rev-vdW-DF2//r²SCAN+rVV10 gives the reaction Si2H6(g) → SiH3* + SiH3* (dissociative adsorption; the two halves go to facing atoms of two dimer rows) at whichever two nearby dimer atoms give the lowest path (bare Si and bare Si) on clean strained-Si (001) surface (2×1, +3.0% in-plane strain) (periodic surface cell, 2.51 nm²) (remark: r2SCAN+rVV10 missed its lab check on barriers; a bare dimer is flat rather than buckled in some state; a barrierless path may exist; a spin crossing wasn't calculated; on this stretched face a flat dimer may be lower) an activation energy with respect to the adsorbed reactant of 0.60 eV, an apparent barrier referenced to separated reactants of -0.01 eV, a reverse barrier of 2.12 eV and an overall energy barrier (largest rise from any state to a later one) of 0.60 eV.